Simulation summary

ordered Hf₀.₅Ti₀.₅WO₄ in P2/m, no. 10, -1.2% (001) biaxial strain by r2SCAN => cell volume per atom 11 A^3/atom
xenotime yttrium phosphate in I4₁/amd, no. 141 by LDA => formation energy per atom -3.4 eV per atom
Al₄Ni₃Pt in R3, no. 146, uniaxially strained by +1% along [0001], zero transverse strain by PBEsol => average DOS within approximately ±0.2 eV of the Fermi level 0.262 states/eV per atom, strain energy Es 1.036 meV atom⁻¹, uniaxial stress σ (positive in tension) 2.696 GPa
ordered AlP₀.₅As₀.₅ in P4̄m2, no. 115, -1.2% (001) biaxial strain by PBE => cell volume per atom 22 A^3/atom
SnSTe in F4̄3m, no. 216 by PBE => average DOS within approximately ±0.4 eV of the Fermi level 0.336 states/eV per atom
germanium monosulfide, sheet, uniaxially strained in-plane by -1.2%, normal to a shortest lattice vector by PBEsol => IP 4.6 eV
BiHg₂I in P3m1, no. 156 by SevenNet-0 (machine-learned potential) => formation energy per atom -0.1 eV per atom
MnI2 in P-3m1 by LDA (remark: not the ground state) => cell volume per atom 31 A^3/atom